Simulation summary

| compound | space group | case | measured | theory | result |
|---|---|---|---|---|---|
| InNbO$_4$ (indium niobate) | C2/m, No. 12 | - | - | r2SCAN meta-GGA | single-crystal elastic constant C46 2.5 GPa |
| Ra$_2$MnThO$_6$ | Fm$\bar{3}$m, No. 225 | - | - | r2SCAN+U | calculated bandgap 2.67 eV |
| K$_2$LaYTe$_4$ | P2/m, No. 10 | - | - | r2SCAN+rVV10 | volume 36.7 Å^3/atom |
| C$_{16}$H$_{18}$N$_2$O$_9$ | P1, No. 1 | - | - | r2SCAN+rVV10 | d$_{NN}$(H–O) 0.98 Å; d$_{NN}$(H–N) 1.04 Å; d$_{NN}$(C–H) 1.08 Å; d$_{NN}$(C–O) 1.23 Å; d$_{NN}$(C–N) 1.33 Å; first-neighbor distance r(C–C) 1.39 Å |
| Mg$_2$TiFeRh$_4$ | P4/mmm, No. 123 | - | - | r2SCAN meta-GGA | g(E$_F$) 0.20 per eV per atom |
| RbBrF$_6$ (rubidium hexafluorobromate) | R$\bar{3}$m, No. 166 | - | - | r2SCAN meta-GGA | principal component of the electric field gradient at the rubidium site 1.06 ×10²¹ V/m²; rubidium electric field gradient (EFG) asymmetry parameter 0.00; abs(C$_Q$) for Rb 3.42 MHz; highest ν$_{NQR}$(Rb) 1.71 MHz; principal component of the electric field gradient at the bromine site 1.01 ×10²¹ V/m²; bromine electric field gradient (EFG) asymmetry parameter 0.00 |
| ZrBr4 | C2/c | - | ZrBr4 (cubic, Pa-3): formation enthalpy -760.7 kJ/mol (298 K) | r2SCAN+rVV10 | enthalpy of formation -1.58 eV/atom |
| YCoB$_4$ | Pbam, No. 55 | - | - | r2SCAN meta-GGA | B$_0$ 202 GPa |
| Na2Pd3S4 | Fddd | - | - | r2SCAN meta-GGA | volume 20.7 Å^3/atom |
| Ca$_5$Al$_6$O$_{14}$ (pentacalcium trialuminate) | Cmc2$_1$, No. 36 | - | - | r2SCAN meta-GGA | m$_h$* along b 9.4 m_0; hole eff. mass (c direction) 16 m_0; hole effective mass along a 46 m_0 |
| MnSc$_2$TiO$_6$ | P2$_1$/c, No. 14 | - | - | r2SCAN+U | electron effective mass in a direction tilted 17 degrees from the c axis 3.3 m_0; effective mass of conduction electrons along a direction inclined 17° to the reciprocal lattice vector a* 3.9 m_0; electron effective mass along [010] 5.2 m_0 |
| TiNbPd | P-3m1 | - | - | r2SCAN meta-GGA | mean net atomic charge of Ti from Bader analysis 1.07 e; mean net atomic charge of Nb from Bader analysis 0.14 e; mean net atomic charge of Pd from Bader analysis -1.21 e |
| BaSr2Ga | P4/mmm | - | - | r2SCAN meta-GGA | enthalpy of formation -0.21 eV/atom |
| Pd15Cu4Au | P4/mmm | - | - | r2SCAN meta-GGA | imaginary part of the interband dielectric function at 3 eV 9.4; imaginary part of the interband dielectric function at 5 eV 5.4 |
| FrTl$_3$Br$_8$ | P$\bar{3}$m1, No. 164 | - | - | r2SCAN+rVV10 shifted to the HSE06 gap | calculated onset–gap separation (E$_{onset}$ − E$_{gap}$) 0.15 eV; photon energy hν at the 10 per micron onset of direct absorption 2.99 eV; absorption coefficient at 589 nm from direct transitions 0.00 per μm; theoretical maximum power conversion efficiency of a 0.5 μm thick solar cell from direct absorption 12.7 % |
| Mg$_3$Ir$_4$Si | I4/mmm, No. 139 | - | - | r2SCAN meta-GGA | rigidity modulus 106 GPa; tensile modulus 268 GPa; Poisson's ratio 0.27; mass per unit volume 12.9 g/cc; bulk modulus of elasticity 190 GPa; universal anisotropy index (5G_V/G$_R$ + K$_V$/K$_R$ − 6) 0.04 |
| Ni$_3$Pd$_2$In$_8$ | Cmmm, No. 65 | - | - | r2SCAN meta-GGA | d$_{NN}$(Ni–In) 2.68 Å; d$_{NN}$(Pd–In) 2.73 Å |
| tetragonal IrO6Sr2Zr | I4/m | 193Ir Mössbauer resonance | - | r2SCAN meta-GGA | isomer shift at Ir nuclei with respect to a metallic Ir absorber -1.05 mm/s |
| SrGaGe | P$\bar{6}$m2, No. 187 | - | - | r2SCAN meta-GGA | Ge 4p electron count per atom (filled states) 3.3; Ge 4p-band center vs. E$_F$ (occupied states) -3.22 eV |
| Y$_3$Pd$_8$Zn | R3m, No. 160 | - | - | r2SCAN meta-GGA | volume 18.1 Å^3/atom |
| Sn$_2$WF$_8$ | C2/m, No. 12 | - | - | r2SCAN+U+rVV10 | principal component of the electric field gradient at the tin site -23.1 ×10²¹ V/m²; tin electric field gradient (EFG) asymmetry parameter 0.10; principal component of the electric field gradient at the tungsten site -29.7 ×10²¹ V/m²; tungsten electric field gradient (EFG) asymmetry parameter 0.34 |
| YMoON$_2$ | P1, No. 1 | - | - | r2SCAN meta-GGA | Bader volume averaged over Y sites 12.5 Å^3; Bader volume averaged over Mo sites 9.9 Å^3; Bader volume averaged over O sites 12.1 Å^3; Bader volume averaged over N sites 12.5 Å^3 |
| Li$_3$NpSn$_2$S$_6$ | C2/m, No. 12 | - | - | r2SCAN meta-GGA | calculated E$_g$ (with SOC) 0.00 eV |
| Sr$_2$Zn$_4$InGa$_3$ | P$\bar{4}$m2, No. 115 | - | - | r2SCAN meta-GGA | Sr 4d partial density of states at the Fermi level per eV per Sr atom 0.45; Zn 3d partial density of states at the Fermi level per eV per Zn atom 0.014; In 5s partial density of states at the Fermi level per eV per In atom 0.062; In 5p partial density of states at the Fermi level per eV per In atom 0.38; Ga 4s partial density of states at the Fermi level per eV per Ga atom 0.040; Ga 4p partial density of states at the Fermi level per eV per Ga atom 0.53 |